CaB2O4 in I-4; DFT-HSE06; calculated VBM–CBM gap 8.68 eV
Cs7In7Al2S16 in P1; r2SCAN+rVV10; calculated VBM–CBM gap 2.50 eV
YCdAsSe(10-2) surface in C2/m; r2SCAN+rVV10; ionization potential (IP) 5.00 eV
CdNi2O4 in I41/amd, (110) surface; DFT-r2SCAN; surface energy per unit area 1.16 J/m²